DFT results

crystal & case & theory & remark & result \\
\hline
an isolated pair of neutral Na and Rh atoms & lowest electronic state found, classical scattering by the repulsive part of the potential, by centre-of-mass energy & scalar-relativistic CCSD(T) & not checked against measurements; less sure, as one determinant describes the pair poorly & momentum-transfer cross section (at 1000 eV) 0.982 Å²; momentum-transfer cross section (at 3000 eV) 0.466 Å² \\
nitrogen-on-oxygen substitutional defect in amorphous indium-gallium-zinc oxide (In:Ga:Zn molar ratio of 1:3:2) & O site with d(O–Ga) = 1.82 Å and d(O–Zn) = 1.99, 2.00, 2.02 Å in the defect-free cell & HSE06 & a learned potential made the glass; not checked against measurements, and a related check on crystals missed; one site in one model & reaction energy of filling the O vacancy (negative if favourable) (from ½N2, charge 0 when empty and -1 when filled, Fermi level at the conduction band minimum) -0.03 eV; reaction energy of filling the O vacancy (negative if favourable) (from ½N2, charge +2 when empty and -1 when filled, Fermi level at the conduction band minimum) -0.42 eV \\